Calculated properties

compound, symmetry, theory, result
Ag2Cd3Sn, C2/m, PBEsol, density of states within about 0.2 eV of the Fermi level 0.316 states/eV per atom
NbSe6Sn2, C2/m, r2SCAN+D3(BJ), lattice constant a 13.92 Å; lattice constant b 3.700 Å; lattice constant c 9.112 Å; density 5.850 g/cm³; mean distance to the nearest neighbour 2.639 Å; β of the conventional cell 103.4 °
Ba2IrC6, Fm-3m, MACE-MPA-0 (machine-learned potential), volume 13.4 Å³ per atom
Ag5Li3, P4/mmm, PET-MAD-S 1.6 (machine-learned potential), volume 17.7 Å³ per atom